First-principles data

With r2SCAN+rVV10, we obtain for I4/mmm NbPd3(101) on I41/amd HfSiO4(101) a closest atomic contact across the interface of 2.09 Å and an interface dipole potential step ΔV of 1.51 eV.
With r2SCAN+rVV10, we obtain for a TaSi<sub>2</sub>(10-10)/NaInS<sub>2</sub>(10-14) stack a closest atomic contact across the interface of 2.38 Å and an interface dipole potential step ΔV of 0.03 eV.